First-principles data

crystal & case & theory & remark & result \\
\hline
aqueous In-O scission with H2O2 as the etching species (no O-O cleavage, InF2(H2O)-OIn(OH)2(H2O) cluster for In2O3) & 3 additional explicit waters, etchant concentration 1 mol/L, via initial coordination of the entering group to the metal & ωB97M-V/C-PCM//B3LYP-D4 & this method missed its lab check; a structure keeps a stray imaginary mode; includes the metal's uptake of water; the metal may hold too few waters; forms with a further bridge, which can be much lower, were left out & free energy at 25 °C of the third activated complex (cleavage of the In-O bond) with the separated reactants taken as zero -54.0 kJ/mol \\
the aqueous cleavage of the Si-N bond of Si(OH)3-NHSiH3 (a cluster model of silicon nitride) by OH⁻ & 2 further explicit waters, etchant at 1 mol/L, associative path & LC-ωPBE-D3(BJ)/SMD//B3LYP-D4 & this method missed its lab check; in ωB97M-V/SMD it lies below a neighboring minimum, so is no barrier from that side & ΔG‡ for Si-N cleavage with H transfer via TS3 measured from the separated reactants at 25 °C 28.2 kJ/mol \\
the aqueous cleavage of the Si-N bond of Si(NH2)2(OH)-NH2 (a cluster model of silicon nitride) by F⁻ & 3 further explicit waters, etchant at 1 mol/L, associative path & ωB97M-V/SMD//B3LYP-D4 & this method missed its lab check; in ωB97M-V/SMD it lies below a neighboring minimum, so is no barrier from that side & relative Gibbs energy of the third transition state (hydrogen transfer, 25 °C, separated reactants = 0) 32.9 kJ/mol; ΔG‡ of TS4 (Si–N bond scission) measured from the separated reactants at 25 °C 30.5 kJ/mol \\
aqueous scission of the silicon–germanium bond in SiH(OH)2-GeH3 (a molecular model for SiGe) by HF in the presence of H3O⁺ & reactants plus 3 explicit H2O, preformed etchant complex conc. 1 M, associative mechanism & r²SCAN-D4/SMD//B3LYP-D4 & this method missed its lab check; in ωB97M-V/SMD it lies below a neighboring minimum, so is no barrier from that side & ΔG(TS3, 2 H transfers) vs. separated reactants at 25 °C 42.8 kJ/mol \\
the aqueous cleavage of the Si-Si bond of Si(OH)3-SiH(SiH3)2 (a cluster model of silicon) by HF & 3 further explicit waters, etchant at 1 mol/L, associative path & ωB97M-V/C-PCM//B3LYP-D4 & this method missed its lab check; in ωB97M-V/SMD it lies below a neighboring minimum, so is no barrier from that side & relative Gibbs energy of the third transition state (hydrogen transfer, 25 °C, separated reactants = 0) 41.4 kJ/mol \\
reaction Si(CH3)(NH2)2-NHSiH3 + HO2⁻ (aq, Si-N cleavage, anion O-O bond kept, SiCN cluster model) & microsolvated by 3 extra waters, 1 mol/L etchant, associative route & PBE0-D3(BJ)/SMD//B3LYP-D4 & this method missed its lab check; in ωB97M-V/SMD it lies below a neighboring minimum, so is no barrier from that side & free energy at 25 °C of the third activated complex (cleavage of the Si-N bond) with the separated reactants taken as zero 66.2 kJ/mol \\
aqueous cleavage of the Si-H bond of Si-H at a corner of a ten-atom cage cut from silicon and capped with H, as on a (111) face (a cluster model of silicon) by OH⁻ with N(CH3)4⁺ & reactants plus 3 explicit H2O, preformed etchant complex conc. 1 M, associative mechanism & r²SCAN-D4/SMD//B3LYP-D4 & this method missed its lab check; in ωB97M-V/SMD it lies below a neighboring minimum, so is no barrier from that side & relative Gibbs energy of the third transition state (hydrogen transfer, 25 °C, separated reactants = 0) 41.8 kJ/mol \\
the aqueous cleavage of the Si-O bond of SiF3-OSiH3 (a cluster model of SiO2) by HF & 4 further explicit waters, etchant at 1 mol/L, associative path & r²SCAN-D4/SMD//B3LYP-D4 & this method missed its lab check; in ωB97M-V/SMD it lies below a neighboring minimum, so is no barrier from that side & relative Gibbs energy of the third transition state (hydrogen transfer, 25 °C, separated reactants = 0) -4.6 kJ/mol \\